First-principles data

Sc5Ag4Al (space group P4/mmm); r2SCAN; volume: 19.8 Å³ per atom